DFT results

At the HSE06 level, Br₉Rb₃Rh₂ [P6₃/mmc] shows a computed least direct gap of 2.52 eV and a computed band gap with spin-orbit coupling of 2.42 eV.
According to r²SCAN, Ir₂MgSc [P4/mmm] has a plasma frequency of 6.80 eV, a rms Fermi velocity of 9.39 ×10⁵ m/s, a resistivity times mean free path of 10.3 ×10⁻¹⁶ Ω m², a lowest plasma frequency of 6.60 eV, a highest plasma frequency of 7.20 eV and a resistivity times mean free path along best axis of 8.85 ×10⁻¹⁶ Ω m².
According to r²SCAN+rVV10 shifted to the HSE06 gap, BiSiTe₃ [R3̄] has a computed onset above band gap of 0.33 eV, an onset of direct absorption at 10 per μm of 1.93 eV, a direct absorption at 589 nm of 17 per μm and an efficiency of an ideal solar cell 0.5 μm thick by direct absorption of 25.5 %.
According to r²SCAN+rVV10, Cs₃GeSe₃ [C2/m] has an energy above hull of 0.0 meV/atom, a cohesive energy of 3.28 eV/atom and a density of 4.41 g/cm³.